Calculated properties

According to HISS, the point defect B(Ge) in alpha-quartz GeO2 in P3_121 (net spin 2 μB at charge +1 and 1 μB at charge 0, in a metastable form at charge +1) (remark: the same atoms are lower as another defect; such values missed their lab check) has a 1D effective phonon energy ħΩ, charge +1, +1/0 CCD of 30 meV, a structural relaxation energy of the q = 0 state from the atomic positions of the q = +1 state of 1.76 eV, a mean number of phonons emitted (Huang–Rhys factor) on relaxing in charge state 0 from the charge +1 geometry of 38, a 1D effective phonon energy ħΩ, charge 0, +1/0 CCD of 42 meV and a luminescence band width at 0 K for capture of an electron by the defect with charge +1 of 0.66 eV. At the RPBE on rescaled r2SCAN geometries level, S interstitial migration in TiC in Fm-3m (at rest S takes a site of C and pushes that atom out) (remark: not checked against measurements; the lowest interstitial has a host atom off its site, which may take a high barrier to reach; in the undisturbed crystal it would dissolve less, bind to vacancies much more strongly and perhaps move faster; a lower path may have been missed; reaching this path from the most stable site may cost more) shows an Em (3D diffusion, without ZPE) of 5.36 eV and an Em for 3D diffusion (incl. r2SCAN ZPE) of 5.34 eV. According to HSE06-D3(BJ)//r2SCAN+rVV10, the reaction B(CH3)3(g) → B(CH3)2* + CH3* (dissociative adsorption) at the two atoms of one dimer (bare C and bare C) on otherwise H-saturated diamond(001)-2×1 slab (1.01 nm² cell) (remark: r2SCAN+rVV10 missed its lab check on barriers) has an activation barrier relative to the adsorbed state of 0.63 eV, a transition state energy with respect to the isolated reactants of 0.25 eV, a reverse barrier of 2.69 eV and an Ea,overall (largest energy increase from any state to a later one) of 0.63 eV. At the LC-ωPBE-D3(BJ)/SMD//B3LYP-D4 level, the reaction of F⁻ with SiF2-NH in ring SiF2NH(SiH2NH) in water, cleaving the Si-N bond (cluster model of silicon nitride) (3 further explicit waters, etchant at 1 mol/L, associative path) (remark: this method missed its lab check) shows a ΔGPC relative to isolated reactants (T = 25 °C) of -110.0 kJ mol⁻¹. At the r2SCAN ΔSCF on r2SCAN+rVV10 geometries level, a surface Si atom (bonded to 3 Ge, and to Ru of the adsorbate; 0.4 Å below the adsorbate-free surface's top heavy atom) beside intact adsorbed RuCp2 on buckled-dimer Si0.5Ge0.5(100)p(2×2) surface without adsorbates (coverage 0.82 per nm²) (remark: its lab check passed, but had no case like this; one random arrangement of the alloy; partly dissociated, with a bond stretched by over 18%) shows a Si 2p3/2 core ionization energy (relative to the vacuum level of the surface with no adsorbate, calibrated using one experimental peak) of 104.13 eV, a Si 2p3/2 chemical shift referenced to the substrate's own Si 2p3/2 line of -0.08 eV, a Si 2p3/2 core-level shift excluding final-state screening, relative to the same line of the substrate of 0.04 eV and a final-state (screening) contribution to the Si 2p3/2 binding energy shift from the substrate line of -0.12 eV. According to r2SCAN with half a core hole, an O atom (neighbours Ga at 1.88 Å (which has 4 O), In at 2.20 Å (5 O), In at 2.22 Å (6 O), In at 2.32 Å (6 O)) in amorphous 4:1:1 indium-gallium-zinc oxide (defect-free, quenched sample 7, 1 eV broadening, energy scale calibrated to ZnO's measured peak) (remark: such values missed their lab check; a learned potential made the glass) has an O K-edge XANES onset energy at σ = 0.25 Mb of 532.42 eV, an absorption-weighted mean photon energy ⟨E⟩ at the O K edge from 528 to 548 eV of 538.51 eV, an O K-edge XAS peak position (1st of 3 peaks) of 534.1 eV, an E_peak (O K-edge XAS, 2nd of 3 peaks) of 537.2 eV and an oxygen K-edge NEXAFS peak position (3rd peak out of 3) of 540.4 eV. According to PBEsol on HSE06 geometries, F(O)-Al(Zr) in monoclinic ZrO2 (charge +1, spin 1/2, on the O site with 3 Zr at a mean 2.09 Å, about C1 symmetry, nucleus: O with 3 Zr at 2.05 to 2.17 Å, 2.74 Å from the atom with the most spin) (remark: a lower, rearranged state exists) has a ¹⁷O hyperfine coupling (Axx + Ayy + Azz)/3 of -4.95 MHz, a ¹⁷O anisotropic hfi parameter (A∥ − a)/2 of -11.9 MHz, a CQ(¹⁷O) of -0.92 MHz and a local spin population from Voronoi analysis of 0.077 electrons. At the r2SCAN on HSE06 geometries level, the point defect B(N) in h-BN (at the measured lattice, charge +1, spin 1/2, about C1 symmetry, nucleus: B with 2 N at 1.41 to 1.44 Å and 1 B at 1.71 Å, 1.71 Å from the atom with the most spin) (remark: the state is in doubt; in a test radical the isotropic part was over 25% off the all-electron value) shows an isotropic hyperfine parameter a for ¹¹B of 75.4 MHz and a dipolar hyperfine coupling T of ¹¹B (A∥ = a_iso + 2T) of 12.9 MHz.